{"formula": "Sn2CGe", "sg": "R3m, no. 160", "case": "-0.5% equibiaxial strain in (10-10)", "xc": "PBE", "calculated band gap [eV]": 0.0}
{"formula": "Bi6AuTl5", "sg": "I4/mmm, no. 139", "xc": "PBEsol", "calculated band gap [eV]": 0.0}
{"formula": "Mo3Ti3C2N4", "sg": "P3m1, no. 156", "case": "constrained to the Hf3Mo3C2N4 lattice", "xc": "r2SCAN", "calculated band gap [eV]": 0.0}
{"formula": "NbTi2Zr2N5", "sg": "Immm, no. 71", "case": "+3% equibiaxial strain in (100)", "xc": "r2SCAN", "calculated band gap [eV]": 0.0}